DFT results

r2SCAN+rVV10 predicts that a free-standing (101) film of 12 cation layers cut from polar orthorhombic (Pca21) HfO2 (polar axis c, with 1 × (OH⁻ added on the positive face and H⁺ added on the negative face) per 36 Å² cell) (remark: not checked against measurements) has a polar displacement in the film's middle as a share of the bulk's (along the bulk's direction) of 106 %, a polar displacement of the cations relative to the anions in the film's middle (in-plane magnitude) of 0.207 Å and a polar displacement of the cations relative to the anions in the film's middle (toward the positive face) of 0.223 Å.

r2SCAN+rVV10 predicts that a polar o-phase (Pca21) ZrO₂ (011) film with 8 layers of metal ions and vacuum on both sides (slab at -1.5% equibiaxial strain, polar axis along [001], coverage of 1 OH⁻ (positive face) and 1 H⁺ (negative face) per 37 Å²) (remark: not checked against measurements) has a polar displacement in the film's middle as a share of the bulk's (along the bulk's direction) of 105 %, a polar displacement of the cations relative to the anions in the film's middle (in-plane magnitude) of 0.219 Å and a polar displacement of the cations relative to the anions in the film's middle (toward the positive face) of 0.228 Å.